Calculations on trigonal CeNiCl6 in P-31m, No. 162 with r²SCAN+U+rVV10 yield a mean Bader charge (Ce) of 2.19 e, a mean Bader charge (Ni) of 1.14 e and a mean Bader charge (Cl) of -0.56 e.